Simulation summary

crystal, case, theory, remark, Gibbs free energy change from the separated reactants to the product complex at 25 °C [kJ/mol]
"Si-O bond breaking (Ti silicate cluster: Si(OH)3-OTi(OH)3, etchant: H3PO4, solvent: water)", "3 additional explicit water molecules, 1 M etchant, associative mechanism", PBE0-D3(BJ)/SMD//B3LYP-D4, "this method missed its lab check; includes the metal's uptake of water; the metal may hold too few waters; forms with a further bridge, which can be much lower, were left out", 12.6
cleavage of the Si–Si bond in the Si cluster model Si(SiH3)(OH)2-SiH3 by NH3 in water, "3 additional explicit water molecules, 1 M etchant, associative mechanism", ωB97M-V/C-PCM//B3LYP-D4, this method missed its lab check, -55.7